Crystal & Symmetry & System & Method & Remark & Wavenumber of the lowest-lying optical phonon at the Brillouin zone centre (negative if imaginary) [cm^-1] \\
\hline
ZnTe & P6422 & +2.25% uniaxial strain along [0001], other dimensions held & Stillinger-Weber (force field) & doubtful: it relaxed to a cell whose proportions differ from the given one's by over 8% & 52.61 \\
BaNb$_2$O$_6$ & C2/m & -0.8% uniaxial strain along [001] & HISS+SOC & - & 88.81 \\